Calculated properties

At the r2SCAN on r2SCAN+rVV10 geometries level, a surface Rh atom (bonded to 9 Rh, and to O of the adsorbate; 0.1 Å above the adsorbate-free surface's top heavy atom; one of 3 alike) beside intact adsorbed O2 on pristine Rh(111) (coverage 1.01 per nm²) shows a Rh Bader charge (ground state) of 0.15 e, a final-state partial charge on Rh from Bader analysis, including the charge of the core hole of 0.02 e and a range of initial-state Rh 3d5/2 core-level shifts among like atoms (max − min) of 0.18 eV.